First-principles data

Calculations on Pt4Ni2CuAgAl8 in Imm2 (+2% biaxial strain in the (001) plane) with PET-OMat-S (machine-learned potential) yield a mean atomic volume of 14 A^3/atom.

Calculations on scandium indium nitride (ScInN$_2$) in Cm, #8 (+3.6% [001]/[010] shear strain) with GGA-PBE yield a mean nearest-neighbor separation of 2.127 Å, a minimum first-shell distance around N of 2.103 Å and a maximum distance from N to its first-shell neighbors of 2.205 Å.

Calculations on calcium tantalum zirconium oxide (Ca$_2$TaZrO$_6$) in P4/mmm, #123 (under 2.5 GPa pressure) with LDA yield a mean atomic volume of 13 A^3/atom.

With GGA-PBE, we obtain for L21 AlFe$_2$Cr a net magnetic moment μ of 0.2 μB/atom. When it is measured, the saturation moment per atom is 0.417 μB (L2_1).

Calculations on TiHfLaKO$_6$ in Pmm2, #25 ((100) plane strained biaxially by +1.2%) with GGA-PBEsol yield a cell length a of 3.961 Å, a lattice parameter b of 16.13 Å, a unit-cell parameter c of 4.081 Å, a density of 6.375 g/cm^3, a mean nearest-neighbor separation of 2.098 Å and a minimum first-shell distance around O of 1.836 Å.

Calculations on intermetallic AgAl$_5$ in P2/m, #10 with LDA (VWN) (remark: doubtful: the k-mesh, or the interpolation on it, may be too coarse) yield an electronic DOS in a window of about ±0.2 eV centered on the Fermi energy of 0.386 states/eV per atom.

Calculations on γ′-AlPt$_3$ with SCAN yield an electronic DOS in a window of about ±0.2 eV centered on the Fermi energy of 0.526 states/eV per atom and a Fermi velocity averaged over the Fermi surface of 4.048 10⁵ m/s.

Calculations on Mo$_3$WS$_6$Se$_2$ in Pmm2, #25 (+1.2% [100]/[001] shear strain) with vdW-DF-cx yield a theoretical smallest valence-to-conduction band gap at the same k-point of 1.283 eV.

Calculations on barium tin titanium oxide (Ba$_2$SnTiO$_6$) in Amm2, #38 (+1.5% strain applied along the [010] axis) with rigid-ion Morse (force field) (remark: doubtful) yield a mean atomic volume of 14 A^3/atom.

With BLYP, we obtain for intermetallic Zr$_2$Ni$_2$In in P4/mbm, #127 a mean atomic volume of 18 A^3/atom.

With GGA-PBE, we obtain for scandium cobalt iron oxide (Sc$_2$CoFeO$_6$) in R3, #146 a density of 4.919 g/cm^3, a mean nearest-neighbor separation of 1.961 Å, a cell length a of 5.105 Å, a unit-cell parameter c of 13.49 Å and an average Co-site bond length (6 nearest neighbors) of 1.974 Å.

Calculations on tantalum niobium tungsten carbide (TaNbWC$_3$) in P3m1, #156 with r²SCAN yield a cell length a of 3.137 Å, a unit-cell parameter c of 7.691 Å, a density of 12.51 g/cm^3, a mean nearest-neighbor separation of 2.206 Å, a minimum first-shell distance around Ta of 2.213 Å and a maximum distance from Ta to its first-shell neighbors of 2.232 Å.

With MACE-MPA-0 (machine-learned potential), we obtain for TaSiC$_2$ in P3m1, #156 a modulus of rigidity (Hill average) of 35.64 GPa, a VRH Young's modulus of 100.7 GPa, a c$_{11}$ of 301.3 GPa, a c$_{12}$ of 126.4 GPa, a c$_{13}$ of 125.9 GPa and a c$_{33}$ of 361.4 GPa.

Calculations on Cd8SSeTe6 in Pmm2 (biaxial ε∥ = -0.5%, (100) plane) with GGA-PBE yield an elastic strain energy of 0.418 meV atom⁻¹ and an average in-plane stress (tensile positive) of -0.329 GPa.

Calculations on cadmium zinc sulfide (CdZnS$_2$) in P-4m2, #115 with Stillinger-Weber (force field) yield a mean atomic volume of 22 A^3/atom.

Calculations on InGa2AlSe6 in Cm with GGA-PBE yield a density of 4.815 g/cm^3, a mean nearest-neighbor separation of 2.477 Å, a cell length a of 18.68 Å, a lattice parameter b of 3.826 Å, a unit-cell parameter c of 7.410 Å and a conventional unit cell angle β of 100.5 degrees.